First-principles data

gamma-lithium beryllium silicate
functional: r²SCAN
bulk modulus B_0: 115 GPa

Cu2CdSnTeSe3 (Cm)
functional: r²SCAN
bulk modulus B_0: 57 GPa